We ran r2SCAN+rVV10 on CsRbBrCl (F-43m) and found that its conduction-band effective mass is 0.35 m_0.
When NdGaGe2O7 (P2_1/c) is calculated with r²SCAN, the conduction-band effective mass is 0.38 m_0.